* BaCdW2O8 [I-4m2]: r²SCAN (remark: doubtful) directionally averaged hole effective mass (harmonic mean) 2.479 mₑ
* Ca2P2O7 [C2/m]: r²SCAN (remark: without LO-TO splitting) highest Γ-point phonon frequency 1106 cm-1
* Zn₆S₃Se₂Te [R3m]: r²SCAN average volume per atom 22.0 Å3/atom
* CuAgGa₂Br₈ (copper silver gallium bromide) [C2]: r2SCAN+D4 average volume per atom 30.3 Å3/atom
* Rb₂NaGaI₄ (rubidium sodium gallium iodide) [P2/m]: HSE06 calculated direct gap Eg,dir 3.891 eV
* intermetallic KMg₄Bi₃ [P4/mmm]: PBEsol average volume per atom 31.4 Å3/atom
* Ta2Si [P63/mmc]: r²SCAN ΔEf -0.22 eV/atom; vs experimental value: Ta2Si (I4/mcm): formation enthalpy -29.3 kcal/mol (298 K)
* VFeSb [P63/mmc], +3% uniaxial strain along [1-100], other dimensions held: PBEsol mean NN distance 2.557 angstrom, distance from antimony to the closest atom in its first coordination shell 2.536 angstrom, maximum distance from Sb to its first-shell neighbors 2.877 angstrom
* AgAuSn2 [P4/mmm]: HSEsol calculated energy gap 0.00 eV
* intermetallic SrLa₂ [I4/mmm]: r²SCAN ρλ perpendicular to the c-axis 16.20 10⁻¹⁶ Ω m², (ρλ)_c 36.48 10⁻¹⁶ Ω m²
* chalcopyrite copper indium telluride: LDA (remark: without LO-TO splitting) highest Γ-point phonon frequency 198 cm-1
* W3Ge4Si2 [C222]: PBEsol ΘD (elastic) 441.2 K
* Hf₂CN [Pmmn]: LDA ΔEf -1.69 eV/atom
* NaGaSTe [P-3m1], on the lattice of InGaSTe: vdW-DF3-opt2 calculated energy gap 0.00 eV
* Rb₃NbSeTe₃ [R3m], +2.4% biaxial strain in the (0001) plane, other dimensions held: LDA strain energy 3.649 meV per atom, average in-plane stress (tensile positive) 0.699 GPa
* Y2ScRh3 [P4/mmm]: PET-OMAD-S (machine-learned potential) (remark: without LO-TO splitting) highest Γ-point phonon frequency 258 cm-1
* Cu₂CdGeTe₄ [I-42m], +0.8% uniaxial strain along [001]: r²SCAN strain energy 0.217 meV per atom, stress along the uniaxial loading direction (positive for tension) 0.306 GPa
* BaIrH₆ (barium iridium hydride) [R-3m]: PBEsol (remark: without LO-TO splitting) highest Γ-point phonon frequency 2089 cm-1
* In₄BSb₅ [R3m]: PBEsol ΔEf 0.19 eV/atom
* intermetallic TiGa [Pnma]: r²SCAN calculated energy gap 0.00 eV
* uzonite (tetraarsenic pentasulfide), at 2 GPa: PBE0-1/3 calculated direct gap Eg,dir 3.803 eV
* SrGe₃Si [I4mm]: LAK average volume per atom 22.3 Å3/atom
* Zn4Sb2IBr [I-4]: r²SCAN effective mass of electrons 0.13 mₑ
* intermetallic Mg₂AuCu₃ [R-3m]: r²SCAN phonon-limited basal-plane resistivity at room temperature 9.007 micro-ohm cm, c-axis electron-phonon resistivity at room temperature 10.48 micro-ohm cm, electron-phonon mass enhancement parameter λ 0.402, electron MFP at room temperature 11.02 nm